When a Cr atom occupying a W lattice site (Cr_W) in Al₅W (P6₃22, No. 182) (1-in-6 replacement) is calculated with r²SCAN, the cell parameter a is 4.855 Å, the c lattice constant is 8.812 Å, the average nearest-neighbor distance at the 12-coordinate dopant site is 2.740 Å and the ΔV/V (per-atom volumes) is -0.785 %.